r2SCAN+rVV10 gives As2Se3 (arsenic selenide) [P-31c] a worst-axis ρ_0λ of 421 ×10⁻¹⁶ Ω m².